fourth transition state in the aqueous cleavage of the W-N bond of WO2(OH)-NHWO2OH (a cluster model of the oxidised surface of a nitride of W) by HO2⁻ (keeping its O-O bond), 3 further explicit waters, etchant at 1 mol/L, a path on which the metal first binds the new group; at this point: W-N breaks by B3LYP-D4/C-PCM → W–N(leaving group) distance 3.128 Å, magnitude of the imaginary frequency ν‡ 60 cm⁻¹